Simulation summary

r2SCAN meta-GGA predicts that Y4Nb2Ir8GaSi5 [C2] (close pair) has a shortest distance between the two Ga atoms of 3.996 Å.